Calculated properties

compound	space group	case	theory	D(E) averaged from about 0.4 eV below to about 0.4 eV above E$_F$ [states/eV per atom]	spin polarisation of the electronic states near the Fermi level [%]	net spin magnetic moment per cell [Bohr magnetons]	highest spin moment of any atom [Bohr magnetons]
ScNiZn$_4$ intermetallic	Pmma	$\mathrm{Mn_{Sc}}$, 1 in 4	r²SCAN+rVV10	0.437	-4.70	4.025	4.088